First-principles data

MACE-MPA-0 (machine-learned potential) run on MgHg4S4Te in I-4m2 finished: bulk modulus K = 45 GPa
GGA-PBEsol run on eta-AuSn4 in Ccce, +2% biaxial strain parallel to (001) finished: theoretical band-gap energy = 0.00 eV
GGA-PBEsol run on PS3Tl in Immm finished: optical transition energy (median) = 4.936 eV
MACE-MPA-0 (machine-learned potential) run on SrMg5Sn2O in Cm finished: ΔEf = -0.67 eV per atom
GGA-PBEsol run on Lu2NbO8V in I-4m2 finished: harmonic mean of the directional hole effective masses = 4.606 m₀
rVV10 run on C16H10ZnN4O2 in P-1 (remark: doubtful) finished: electron effective mass = 5.03 m₀
HSE run on CGaNb2 in R-3m finished: Debye temperature from elastic constants = 433.8 K
M06-SX run on TiCuAl2 in P4/mmm finished: theoretical band-gap energy = 0.00 eV